DFT results

With PET-OMAD-S (machine-learned potential), we obtain for Sc6CN2 (C2/m, monoclinic) a mean atomic volume of 16 Å^3/atom.
With r2SCAN, we obtain for a neutral Cl vacancy in a sheet of AsSeCl (36-atom cell) (remark: doubtful) an IP of 4.8 eV.
Calculations on Cr2NiB2 (Immm) with LDA yield a theoretical band-gap energy of 0.0 eV.
Calculations on pyrite-type FeTe2 (001) (Pa-3, cubic) (thickness t = 12.4 Å) with HSE06 (remark: doubtful: this k-mesh is coarse for a metal) yield an IP of 5.6 eV.